First-principles data

Sn2Ni3Cu3 in Fmmm, orthorhombic, -1.5% biaxial strain in the (100) plane by PET-OMat-S (machine-learned potential) -> volume 13.5 Å³/atom